DFT results

Task: estimate the SevenNet-l3i5 (machine-learned potential) result for triclinic ZnFeP2O7 in No. 1.
Answer: elastic Debye temperature θD 449.9 K

Q: What does PBEsol+D3(BJ) give for monoclinic Ca2Cu4Te3Se in No. 8 (remark: doubtful: it includes the strain energy of another functional's geometry)?
A: The formation energy from the elements is -0.62 eV per atom.

Q: What does HISS+SOC give for tetragonal MgNb2Ti in No. 123 (remark: doubtful)?
A: The average DOS within approximately ±0.2 eV of the Fermi level is 0.730 states/eV per atom and the avg. Fermi velocity vF is 2.995 10⁵ m/s.

Q: What does HSE12s give for trigonal CdZn2SeTe2 in No. 156?
A: The calculated band gap is 1.12 eV.

Task: estimate the DFT-PBEsol result for Ti6PtAs2 in P-62m.
Answer: electron-phonon resistivity at 300 K 50.4 μΩ-cm

Task: estimate the PBEsol+DMFT result for SrCa2LaNi in P4/mmm (-1.5% biaxial strain in the (100) plane).
Answer: largest long-lived d-shell local moment in the paramagnetic state 0.004 μB, largest instantaneous d-shell moment m_inst 0.923 μB and quasiparticle mass renormalization 1.022

Q: What does HSE12 give for monoclinic Y5Sc3O4 in No. 5?
A: The calculated band gap is 0.00 eV.

Q: What does rVV10 give for rhombohedral CoRh3O8 in No. 166 (remark: without LO-TO splitting)?
A: The ω_max(Γ) is 523 cm^-1.

Q: What does EV93 give for monoclinic Al2Ge2O7 in No. 12 (remark: doubtful)?
A: The mh* (harmonic average over directions) is 1.883 m_0.

Q: What does DFT (LDA) give for tetragonal CaAl3Au4 in No. 123 (lattice fixed to that of CaMg3Au4)?
A: The average DOS within approximately ±0.2 eV of the Fermi level is 0.370 states/eV per atom.

Q: What does mBEEF give for trigonal In2Al4AsSb5 in No. 156 (remark: doubtful: the gap is so narrow that the bands may be inverted)?
A: The electron band mass is 0.08 m_0.

Task: estimate the DFT (r2SCAN) result for Hf3ZrN2S2 in P3m1.
Answer: formation energy from the elements -1.71 eV per atom

Q: What does DFT (LDA) give for tetragonal BaAgAu2Ga in No. 119?
A: The formation energy from the elements is -0.45 eV per atom.

Q: What does DFT-PBEsol give for trigonal In2Al2PAs3 in No. 156 ((10-10)-plane biaxial strain: +2.4%)?
A: The calculated Eg (direct) is 0.329 eV.

Task: estimate the rSCAN result for monoclinic Sc2GaZr3N6 in No. 12.
Answer: average DOS within approximately ±0.4 eV of the Fermi level 0.230 states/eV per atom

Task: estimate the optB88-vdW result for PtSnSeS2 in C2/m (-0.75% biaxial strain in the (010) plane).
Answer: elastic strain energy 0.454 meV/atom and average in-plane stress (σxx + σyy)/2 (tensile > 0) -0.369 GPa

Q: What does WC give for cubic CdRhPdZn in No. 216?
A: The formation energy from the elements is -0.33 eV per atom.

Task: estimate the DFT (r2SCAN) result for In3Ga2Al2P7 in I-4m2.
Answer: electron band mass 0.32 m_0

Q: What does DFT-PBEsol give for AuIn2 in Fm-3m (-0.8% uniaxial strain along [111])?
A: The average DOS within approximately ±0.2 eV of the Fermi level is 0.343 states/eV per atom, the avg. Fermi velocity vF is 11.58 10⁵ m/s, the elastic strain energy is 0.165 meV/atom and the applied uniaxial stress (σ > 0 for tension) is -0.411 GPa.

Task: estimate the r²SCAN+rVV10 result for orthorhombic Sc4AsSe3 in No. 65 ((001)-plane biaxial strain: +1%).
Answer: cell volume per atom 20.5 Å³/atom

Task: estimate the PET-MAD-S 1.6+D3(BJ) (machine-learned potential) result for ZnAl2GeN4 in Pm (on the lattice of ZnAl2SnN4) (remark: without LO-TO splitting).
Answer: ω_max(Γ) 761 cm^-1

In experiments on unstrained CdO (Fm-3m), the smallest direct gap is 2.2 eV.
Task: estimate the DFT (r2SCAN) result for monteponite (cadmium oxide) ((110) plane strained biaxially by -2.25%, remaining dimensions unchanged).
Answer: calculated Eg (direct) 1.662 eV

Q: What does optPBE-vdW give for tetragonal LaLuH4 in No. 129 (2/2 superlattice)?
A: The average DOS within approximately ±0.4 eV of the Fermi level is 0.265 states/eV per atom.

Q: What does PET-MAD-S 1.6 (machine-learned potential) give for tetragonal Ti2SiC in No. 123?
A: The cell volume per atom is 13.2 Å³/atom.